{"formula": "RuF₄ on the (0001) surface of ruthenium", "xc": "detailed balance with unit sticking on optB88-vdW//rev-vdW-DF2", "remark": "the same calculation in rev-vdW-DF2 missed its lab check on binding energies; some starts fell apart, so it may be short-lived", "log10 of the desorption rate constant in s⁻¹ at 200 °C": -25.6, "log10 of the desorption rate constant in s⁻¹ at 300 °C": -18.0, "log10 of the desorption rate constant in s⁻¹ at 400 °C": -12.7}
{"formula": "Al(C2H5)3 adsorbed on Al/Sc-terminated Al3Sc(111)", "xc": "detailed balance with unit sticking on r2SCAN+rVV10//rev-vdW-DF2", "remark": "the same calculation in rev-vdW-DF2 missed its lab check on binding energies", "log10 of the desorption rate constant in s⁻¹ at 200 °C": 3.1, "log10 of the desorption rate constant in s⁻¹ at 300 °C": 5.7, "log10 of the desorption rate constant in s⁻¹ at 400 °C": 7.5}
{"formula": "CH₃CCH(ads) on Si-terminated MoSi₂(112), tetragonal phase", "xc": "detailed balance with unit sticking on r2SCAN+rVV10//rev-vdW-DF2", "remark": "the same calculation in rev-vdW-DF2 missed its lab check on binding energies", "log10 of the desorption rate constant in s⁻¹ at 200 °C": -6.0, "log10 of the desorption rate constant in s⁻¹ at 300 °C": -1.8, "log10 of the desorption rate constant in s⁻¹ at 400 °C": 1.1}
{"formula": "chd adsorbed on Si-terminated C49-TiSi2(021) (axes a < c < b)", "case": "chd: 1,3-cyclohexadiene", "xc": "detailed balance with unit sticking on optB88-vdW//rev-vdW-DF2", "remark": "the same calculation in rev-vdW-DF2 missed its lab check on binding energies", "log10 of the desorption rate constant in s⁻¹ at 200 °C": 4.5, "log10 of the desorption rate constant in s⁻¹ at 300 °C": 6.8, "log10 of the desorption rate constant in s⁻¹ at 400 °C": 8.5}